[DFT-r2SCAN] ZrIrPdGa (F-43m, no. 216): reflectance (450 nm) = 40 %, reflectance (550 nm) = 39 %, reflectance (633 nm) = 45 %, reflectance (650 nm) = 46 %
[DFT-r2SCAN] Ti2NiIrCu2Al2 (P-4m2): reflectance (450 nm) = 44 %, reflectance (550 nm) = 47 %, reflectance (633 nm) = 54 %, reflectance (650 nm) = 53 %
[DFT-r2SCAN] ErOs₂Si₂ (I4/mmm, no. 139): reflectance (450 nm) = 36 %, reflectance (550 nm) = 37 %, reflectance (633 nm) = 41 %, reflectance (650 nm) = 45 %
[DFT-r2SCAN] Ag2InGeS4 (I-4): reflectance (450 nm) = 22 %, reflectance (550 nm) = 27 %, reflectance (633 nm) = 21 %, reflectance (650 nm) = 22 %
[DFT-r2SCAN] BaMg₂InSi (I4mm, no. 107): reflectance (450 nm) = 47 %, reflectance (550 nm) = 48 %, reflectance (633 nm) = 52 %, reflectance (650 nm) = 52 %
[DFT-r2SCAN] LaPdZn₂Si (Imm2, no. 44): reflectance (450 nm) = 46 %, reflectance (550 nm) = 51 %, reflectance (633 nm) = 56 %, reflectance (650 nm) = 58 %
[DFT-r2SCAN] Hf2Pt2CuZn (Ibam): reflectance (450 nm) = 49 %, reflectance (550 nm) = 56 %, reflectance (633 nm) = 57 %, reflectance (650 nm) = 57 %
[DFT-r2SCAN] CrCuAu₆ (P4/mmm, no. 123): reflectance (450 nm) = 53 %, reflectance (550 nm) = 57 %, reflectance (633 nm) = 70 %, reflectance (650 nm) = 72 %
[DFT-r2SCAN] Dy₂Rh₃Si₅ (C2/c, no. 15): reflectance (450 nm) = 41 %, reflectance (550 nm) = 44 %, reflectance (633 nm) = 46 %, reflectance (650 nm) = 47 %
[DFT-r2SCAN] NpIr2B2C (I4/mmm): reflectance (450 nm) = 50 %, reflectance (550 nm) = 48 %, reflectance (633 nm) = 50 %, reflectance (650 nm) = 51 %
[DFT-r2SCAN] ScAg₆Zn₅ (Cmmm, no. 65): reflectance (450 nm) = 68 %, reflectance (550 nm) = 69 %, reflectance (633 nm) = 70 %, reflectance (650 nm) = 70 %
[DFT-r2SCAN] Ti4NiZn5 (P4/mmm): reflectance (450 nm) = 50 %, reflectance (550 nm) = 49 %, reflectance (633 nm) = 52 %, reflectance (650 nm) = 52 %
[DFT-r2SCAN] NbV5Mo6 (Immm): reflectance (450 nm) = 57 %, reflectance (550 nm) = 61 %, reflectance (633 nm) = 60 %, reflectance (650 nm) = 60 %
[r2SCAN+rVV10] Ag₂SnSe₂ (C2/c, no. 15): reflectance (450 nm) = 46 %, reflectance (550 nm) = 52 %, reflectance (633 nm) = 54 %, reflectance (650 nm) = 53 %
[DFT-r2SCAN] RhPt₄In (C2/m, no. 12): reflectance (450 nm) = 63 %, reflectance (550 nm) = 67 %, reflectance (633 nm) = 69 %, reflectance (650 nm) = 69 %
[r2SCAN+rVV10] Pb₂As₂Po₅ (P-3m1, no. 164): reflectance (450 nm) = 83 %, reflectance (550 nm) = 85 %, reflectance (633 nm) = 86 %, reflectance (650 nm) = 86 %